DFT results

PBEsol predicts that MgGaAlS<sub>3</sub>Te in P1 has a mean atomic volume of 24.3 Å³/atom.

SG4 predicts that La<sub>3</sub>Al<sub>2</sub>Ga<sub>2</sub> in Immm has a mean atomic volume of 26.0 Å³/atom.

PBEsol gives ZrSnO<sub>4</sub> in I-4m2 a mean atomic volume of 14.1 Å³/atom.

PBEsol+D3(BJ) predicts that Sb2Ga2O4SeS in I4mm has a mean atomic volume of 15.7 Å³/atom.

r2SCAN gives PtAgCu<sub>5</sub>Al in R3m a mean atomic volume of 13.0 Å³/atom.

r2SCAN predicts that HfAuIn in Cmcm has a mean atomic volume of 21.5 Å³/atom.

Stillinger-Weber (force field) predicts that Cd<sub>3</sub>HgSe<sub>3</sub>S in Amm2 has a mean atomic volume of 27.0 Å³/atom.

r²SCAN+D3(BJ) predicts that NbSn<sub>2</sub>Se<sub>6</sub> in C2/m has a mean atomic volume of 25.4 Å³/atom.

PET-OMat-S (machine-learned potential) predicts that V<sub>6</sub>TeSe in Pm-3 has a mean atomic volume of 14.0 Å³/atom.

PBEsol predicts that NiRh<sub>7</sub>Pd<sub>2</sub> in C2 has a mean atomic volume of 13.4 Å³/atom.

MACE-MPA-0 (machine-learned potential) predicts that ScPb<sub>2</sub>BiO<sub>6</sub> in P2<sub>1</sub>/c has a mean atomic volume of 14.6 Å³/atom.

HSE12s predicts that Sc<sub>2</sub>Zr<sub>2</sub>Fe<sub>2</sub>Si<sub>3</sub>Ge in Cm has a mean atomic volume of 16.1 Å³/atom.